First-principles data

HSE06-D3(BJ)//r2SCAN+rVV10 with a ωB97M-V cluster correction predicts that the reaction O-SnMe3* + H2O → O-SnMe2(OH)* + CH4 (co-reactant's ligand exchange; following O-H* + SnMe4 → O-SnMe3* + CH4; the grafted Sn is bonded to one O of the surface) on α-cristobalite SiO2(101) with 4.9 single silanols per nm² (1.63 nm² cell) (remark: r2SCAN+rVV10 missed its lab check on barriers) has an E(TS) − E(adsorbed reactants) of 1.74 eV, a ΔE‡ relative to separated reactants of 1.02 eV and a reverse energy barrier from the product state before desorption of 1.96 eV.
r2SCAN+rVV10 gives the etch step (*GeF)(*Si)2SiF + H(g) → (*Si)2SiHF + *GeF• (H• breaking the Si-Ge dimer bond, from the Si side) on F/Si0.5Ge0.5(100)-(2×1) at a coverage of one F on each dimer atom (at a site with one Si that starts bonded to F at 1.60, Si at 2.35, Si at 2.36 and Ge at 2.47 Å, whose 2.47 Å bond breaks, 1.22 nm² cell) (remark: this method missed its lab check on barriers; for an etchant aimed at that atom, though a free one may go elsewhere; no saddle was found; one random arrangement of the alloy; semilocal DFT tends to lower or remove radicals' barriers) a forward barrier from the starting geometry of the path of 0.00 eV.
ωB97M-V//r2SCAN+rVV10 predicts that the reaction AsH2C(CH3)3(g) + Cl* → AsHC(CH3)3* + HCl(g) (exchange with a surface group; the molecule's H atom bonds to the surface group's Cl atom, and the rest of the molecule stays on the surface) at a surface Ga atom at the trench's edge on otherwise clean GaAs(001) with the β2(2×4) reconstruction (a neighbouring As bears H, 2.55 nm² cell) (remark: not checked against measurements; a higher saddle may lie on the way; a lower path may exist; the barrier may be largely the molecule's release from another site) has a surface reaction barrier from the adsorbed reactant, E_act of 2.49 eV, an apparent activation energy (TS relative to the separated reactants) of 1.29 eV and an energy barrier of the reverse surface reaction, from adsorbed products of 1.54 eV.
rev-vdW-DF2//r2SCAN+rVV10 gives the reaction O-H* + VOCl3 → O-VOCl2* + HCl (first ligand exchange) on hydroxylated α-Al2O3(0001), with 15.3 bridging OH per nm² (1.37 nm² cell) (remark: r2SCAN+rVV10 missed its lab check on barriers; a higher saddle may lie on the way; the saddle covers only a later part of the step) a forward barrier from the beginning of the reaction path of 0.29 eV and an apparent activation energy (TS relative to the separated reactants) of -0.58 eV.
HSE06-D3(BJ)//r2SCAN+rVV10 gives the reaction N-AlCl2* + NH3 + NH3 → N-AlCl(NH2)* + NH3·HCl (co-reactant's ligand exchange; following N-H* + AlCl3 → N-AlCl2* + HCl; the grafted Al is bonded to one N and two NH2 of the surface) on β-phase Si3N4(0001) with surface group densities of 6.0 nm⁻² (NH2) and 6.0 nm⁻² (NH) (1.50 nm² cell) (remark: r2SCAN+rVV10 missed its lab check on barriers; other bonds change too; the saddle covers only part of the step) an activation barrier relative to an intermediate of 0.62 eV, an apparent activation energy (TS relative to the separated reactants) of -0.42 eV and a reverse activation energy from an intermediate of 0.71 eV.
HSE06-D3(BJ)//r2SCAN+rVV10 with a ωB97M-V cluster correction gives the etch step (*Si)2(*SiH)Si• + NF3(g) → (*Si)2(*SiH)SiF + NF2(g) (the dangling bond taking F from NF3) on H-terminated Si(100)-(2×1) (one H per dimer atom) (1.18 nm² cell) (remark: r2SCAN+rVV10 missed its lab check on barriers; semilocal DFT tends to lower or remove radicals' barriers) an E(TS) − E(adsorbed reactants) of 0.34 eV, an E(TS) − E(separated reactants) of 0.22 eV, a backward activation energy E_a,b (adsorbed products as reference) of 3.68 eV and a maximum energy increase from any state to any later state along the reaction path, counting desorption of 0.34 eV.
ωB97M-V//r2SCAN+rVV10 predicts that the reaction Si3H8(g) + H* → Si2H5* + SiH4(g) (exchange with a surface group; the molecule's Si atom gives one of its own H atoms to the leaving group, and takes the surface's) at a surface Ge atom on H/Ge(001)-(2×1) (2.56 nm² cell) (remark: not checked against measurements) has a surface reaction barrier from the adsorbed reactant, E_act of 1.94 eV, an apparent activation energy (TS relative to the separated reactants) of 1.32 eV, an energy barrier of the reverse surface reaction, from adsorbed products of 2.18 eV and an energetic span δE, max(E_j − E_i) with state j after state i, desorption included of 1.94 eV.
rev-vdW-DF2//r2SCAN+rVV10 gives the ligand transfer F* + AlCl(CH3)2 → Cl* + AlF(CH3)2, which hands Cl to a top Zr atom (originally bonded to 5 F and 3 O; already with 1 Cl in place of as many F) on fluorinated monoclinic ZrO2(-111), with 18.0 F per nm² (1.33 nm² cell) (remark: r2SCAN+rVV10 missed its lab check on barriers; a lower path may exist; the starting surface has a lower form; the surface is metastable, as it has a lower form) a forward activation barrier starting from the adsorbed reactant of 0.81 eV, an energy of the transition state relative to the isolated reactants of -0.41 eV and a transition-state energy relative to the adsorbed products of 0.27 eV.